A sheet of HfTaS2Se2 (+4.8% biaxial strain in its plane) was studied in DFT (LDA), where its work function φ equals 5.2 eV. A two-dimensional crystal of TaSSe was studied in DFT (r2SCAN) (remark: doubtful), where its work function φ equals 5.9 eV. Within DFT (PBEsol), a two-dimensional crystal of AmOCl (remark: doubtful) is found to have a work function φ of 5.1 eV. Within r2SCAN+SOC, a two-dimensional crystal of ReMoSe4 (+1% uniaxial strain along a shortest lattice vector, other dimensions held) is found to have a work function φ of 4.4 eV. Within DFT (PBEsol), a two-dimensional crystal of MoNbS4 (+1% biaxial strain in its plane) is found to have a work function φ of 6.1 eV. Within WC, a two-dimensional crystal of VOCl (+4.8% biaxial strain in its plane) is found to have a work function φ of 5.6 eV. A two-dimensional crystal of MoTaS2Se2 (+2% uniaxial strain along a shortest lattice vector) was studied in DFT (PBEsol) (remark: doubtful), where its work function φ equals 5.9 eV. Within r2SCAN+rVV10, a sheet of Nb2S3Te (+1.6% uniaxial strain along a shortest lattice vector, other dimensions held) (remark: doubtful) is found to have a work function φ of 6.0 eV.